Simulation summary

| Formula | Space group | Case | Theory | Result | expt. |
|---|---|---|---|---|---|
| barium stannate | C2/c, monoclinic | - | HSE | calculated electronic band gap 4.09 eV | BaSnO3 (perovskite, Pm-3m): band gap 3.0 eV (approximate) |
| Ag3Zn2F8(110) slab | C2/m, monoclinic | 11.1 Å thin film | GGA-PBEsol | conduction band minimum below the vacuum level 6.98 eV | - |
| Pd3In | Pm-3m, cubic | Au substituting for In, 1 of 8 replaced | r²SCAN | substitutional energy 1.64 eV | - |
| La2Ti13Se12 | P1, triclinic | mid pair | HSE | average DOS within approximately ±0.4 eV of the Fermi level 0.510 states/eV per atom | - |